First-principles data

| crystal | system | functional | remark | core-level Hf 4f7/2 binding-energy shift (relative to the substrate's own line) [eV] | initial-state part of the Hf 4f7/2 shift (relative to the substrate's own line) [eV] | final-state (screening) part of the Hf 4f7/2 shift (relative to the substrate's own line) [eV] |
|---|---|---|---|---|---|---|
| hydroxylated m-HfO2(-111) with 2.3 terminal OH, 2.3 bridging OH and 2.3 H2O per nm² | surface Hf atom (bonded to 7 O, and to F of the adsorbate; 2.4 Å below the adsorbate-free surface's top heavy atom) beside reacted XeF2 (split into Xe (with no bond to the surface) and 2 × F (on Hf)), surface coverage 0.76 nm⁻² | r²SCAN ΔSCF on r²SCAN+rVV10 geometries | its lab check passed, but had no case like this; other products may be lower; less sure for a transition metal in a compound | 0.52 | 0.43 | 0.09 |